First-principles data

Formula	System	Functional	Remark	Result
amorphous Si2N2O with 1.7 NH2, 3.4 OH and 3.4 NH per nm²	recoil ejection of OH from the surface, recoil: 7.624 eV to whole OH, direction: outward normal, surface attachment: 1 O-Si bond, depth of group's O below highest atom: 1.02 Å, cell: 1.18 nm², temperature: 0 K, one trajectory	r2SCAN molecular dynamics	a learned potential made the glass	force pulling the OH back (at 5.84 fs) 4.06 eV/Å; force pulling the OH back (at 12.97 fs) 3.69 eV/Å; force pulling the OH back (at 20.83 fs) 2.94 eV/Å; force pulling the OH back (at 31.49 fs) 1.46 eV/Å; force pulling the OH back (at 44.96 fs) 0.74 eV/Å; force pulling the OH back (at 62.96 fs) 0.40 eV/Å
hydroxylated monoclinic HfO2(-111), with 2.3 terminal OH and 2.3 bridging OH per nm²	recoil ejection of OH from the surface, kick along the outward normal to the group OH as a whole, which has 1 O-Hf bond to the surface and whose O lies 0.57 Å below the highest atom, 1.31 nm² cell at 0 K, one trajectory after a recoil of 6.542 eV	r2SCAN molecular dynamics	-	force pulling the OH back (at 67.34 fs) 0.32 eV/Å